First-principles data

According to HSE, a Fe-on-Ga substitution in chalcopyrite AGSe (dopant: Fe, 25%) has a cell length a of 6.015 Å, a c lattice constant of 11.09 Å, a ⟨d⟩ from the doped site to its 4 NNs of 2.413 Å and a change in cell volume per atom of -0.212 %.
According to rev-vdW-DF2, a neutral Ge-site vacancy (site 6 of 7) in Ge<sub>13</sub>C [I-4m2] (28-atom supercell, C-rich conditions) (remark: doubtful: it includes the strain energy of another functional's geometry) has an E<sub>f</sub> of 1.86 eV.
According to vdW-DF-cx, RbLi2BiCl6(11-20) [R-3, #148] (9.9 Å thick film) has an electron affinity of 3.96 eV.
According to HSE06+D3, Sn<sub>5</sub>S<sub>6</sub>Se<sub>4</sub> [C2/m] has a mean interlayer distance of 6.220 Å.
According to TM, Sc<sub>5</sub>Hf<sub>3</sub>N<sub>8</sub> [R-3m] has a DOS within ~0.4 eV of E<sub>F</sub> of 0.192 states/eV per atom.
At the r²SCAN level, a thin film exposing the (101) face of BaCo<sub>2</sub>N<sub>2</sub> (~8 Å thick, indexed on the ordered crystal's axes, outermost Co replaced by Zn) (remark: doubtful) shows a DOS within ~0.2 eV of E<sub>F</sub> of 0.257 states/eV per atom and a maximum local spin moment of 1.550 μ_B.
According to GGA-PBEsol, CaIrGaAl [R3m] (remark: without LO-TO splitting) has a maximum zone-center phonon frequency (no LO-TO splitting) of 363 cm⁻¹.
At the r²SCAN level, a Ru-on-Ti substitution in MoSi2-type Ti<sub>2</sub>Pd [I4/mmm] (1 out of 18) shows a cell length a of 3.100 Å, a c lattice constant of 9.918 Å, a ⟨d⟩ from the doped site to its 14 NNs of 2.953 Å and a change in cell volume per atom of -0.494 %.